Crystal, Symmetry, System, Method, Remark, Result
β-Si3N4(0001) with 6.0 F and 6.0 NH per nm², -, "surface Si atom (bonded to 3 N, and to N of the adsorbate; 1.2 Å below the adsorbate-free surface's top heavy atom) beside reacted Zr(NMe2)4 (split into C6H18FN3Zr (with F from the slab, with no bond to the surface) and C2H6N (on Si)), coverage 0.67 per nm²", r2SCAN on r2SCAN+rVV10 geometries, other products may be lower, "ground-state q_Bader(Si) 3.09 e; final-state Bader charge of Si, including the core-hole charge 3.08 e"
"Si(100)-(2×1), with one NH2 and one H on each dimer, and every NH2 on the same side of the row", -, "surface Si atom (bonded to N and Si, and to 2 O of the adsorbate; 0.9 Å below the adsorbate-free surface's top heavy atom) beside reacted RuO4 (split into ORu (on Si) and 3 × O (on Si)), coverage 0.85 per nm²", r2SCAN on r2SCAN+rVV10 geometries, other products may be lower, "ground-state q_Bader(Si) 2.32 e; final-state Bader charge of Si, including the core-hole charge 2.06 e"
Au, Fm-3m, Si on Au's site, r2SCAN meta-GGA, -, Bader charge on Si 0.56 e; Si magnetic moment 0 μB; V_rel -2.0 Å3; shortest Si-Au interatomic distance 2.81 Å
unterminated 4H-SiC(11-20) surface, -, "surface Si atom (bonded to 3 C, and to C of the adsorbate; 0.1 Å below the adsorbate-free surface's top heavy atom; Si-C 1.82 to 1.92 Å, Si-adsorbate C 1.91 Å) beside intact adsorbed aniline, areal coverage of 0.93 per square nanometer", r2SCAN on r2SCAN+rVV10 geometries, -, "ground-state q_Bader(Si) 2.74 e; final-state Bader charge of Si, including the core-hole charge 1.69 e"